LuB2C2 (I4/mcm) by DFT-r2SCAN => resistivity from phonons at 300 K (in the basal plane) 16.03 μΩ cm, resistivity from phonons at 300 K (along c) 18.56 μΩ cm, electron-phonon coupling constant λ 0.600, electrons' mean free path at 300 K 8.741 nm
LaCuGa₆ (P4/mmm, No. 123) by DFT-r2SCAN => resistivity from phonons at 300 K (in the basal plane) 15.45 μΩ cm, resistivity from phonons at 300 K (along c) 30.79 μΩ cm, electron-phonon coupling constant λ 0.341, electrons' mean free path at 300 K 12.48 nm
AgCu6In (P-6m2) by DFT-r2SCAN => resistivity from phonons at 300 K (in the basal plane) 4.978 μΩ cm, resistivity from phonons at 300 K (along c) 3.650 μΩ cm, electron-phonon coupling constant λ 0.208, electrons' mean free path at 300 K 24.20 nm
NiAl (P3m1, No. 156) by DFT-PBEsol => resistivity from phonons at 300 K (in the basal plane) 15.43 μΩ cm, resistivity from phonons at 300 K (along c) 17.61 μΩ cm, electron-phonon coupling constant λ 0.247, electrons' mean free path at 300 K 8.653 nm; vs measured: NiAl (CsCl structure, Pm-3m): resistivity 9.8 μΩ cm (298 K); NiAl (cubic, Pm-3m): resistivity 22 μΩ cm
HfPtAgCu (I-4m2), on the lattice of HfPtPdCu by DFT-r2SCAN => resistivity from phonons at 300 K (in the basal plane) 21.55 μΩ cm, resistivity from phonons at 300 K (along c) 51.07 μΩ cm, electron-phonon coupling constant λ 0.253, electrons' mean free path at 300 K 9.355 nm
Ag₂CuSiS₄ (I4̄, No. 82) by DFT-r2SCAN (remark: doubtful) => resistivity from phonons at 300 K (in the basal plane) 166.4 μΩ cm, resistivity from phonons at 300 K (along c) 208.0 μΩ cm, electron-phonon coupling constant λ 0.725, electrons' mean free path at 300 K 1.421 nm
Ta2W3Mo4 (P-3m1) by DFT-r2SCAN => resistivity from phonons at 300 K (in the basal plane) 6.272 μΩ cm, resistivity from phonons at 300 K (along c) 7.705 μΩ cm, electron-phonon coupling constant λ 0.225, electrons' mean free path at 300 K 18.43 nm
TiAl3-type Pd₃In (I4/mmm, No. 139) by DFT-r2SCAN => resistivity from phonons at 300 K (in the basal plane) 4.852 μΩ cm, resistivity from phonons at 300 K (along c) 3.643 μΩ cm, electron-phonon coupling constant λ 0.133, electrons' mean free path at 300 K 26.67 nm
TiV₂ (I4/mmm, No. 139) by DFT-PBEsol (remark: doubtful) => resistivity from phonons at 300 K (in the basal plane) 44.18 μΩ cm, resistivity from phonons at 300 K (along c) 72.92 μΩ cm, electron-phonon coupling constant λ 1.321, electrons' mean free path at 300 K 1.401 nm
Y3PdAl3Ge2 (P-62m) by DFT-r2SCAN => resistivity from phonons at 300 K (in the basal plane) 50.20 μΩ cm, resistivity from phonons at 300 K (along c) 68.04 μΩ cm, electron-phonon coupling constant λ 0.474, electrons' mean free path at 300 K 5.479 nm
Mg₃Pd₂CuGa₃ (P6̄2m, No. 189) by DFT-r2SCAN => resistivity from phonons at 300 K (in the basal plane) 16.15 μΩ cm, resistivity from phonons at 300 K (along c) 17.01 μΩ cm, electron-phonon coupling constant λ 0.499, electrons' mean free path at 300 K 8.765 nm
ZrTiNbN3 (P312) by DFT-r2SCAN => resistivity from phonons at 300 K (in the basal plane) 48.84 μΩ cm, resistivity from phonons at 300 K (along c) 53.02 μΩ cm, electron-phonon coupling constant λ 0.741, electrons' mean free path at 300 K 2.470 nm
BaScSi (P4/nmm, No. 129) by DFT-PBEsol => resistivity from phonons at 300 K (in the basal plane) 80.63 μΩ cm, resistivity from phonons at 300 K (along c) 65.36 μΩ cm, electron-phonon coupling constant λ 0.575, electrons' mean free path at 300 K 2.973 nm
Nb₃W₅ (I4̄m2, No. 119) by DFT-r2SCAN => resistivity from phonons at 300 K (in the basal plane) 4.536 μΩ cm, resistivity from phonons at 300 K (along c) 6.187 μΩ cm, electron-phonon coupling constant λ 0.220, electrons' mean free path at 300 K 19.17 nm
Sc₂TeS (R3̄m, No. 166), in the Y₂TeS lattice by DFT-r2SCAN (remark: doubtful) => resistivity from phonons at 300 K (in the basal plane) 129.7 μΩ cm, resistivity from phonons at 300 K (along c) 739.2 μΩ cm, electron-phonon coupling constant λ 0.290, electrons' mean free path at 300 K 3.812 nm
RuPt₂Zn (P4/mmm, No. 123) by DFT-r2SCAN => resistivity from phonons at 300 K (in the basal plane) 17.31 μΩ cm, resistivity from phonons at 300 K (along c) 16.96 μΩ cm, electron-phonon coupling constant λ 0.464, electrons' mean free path at 300 K 4.901 nm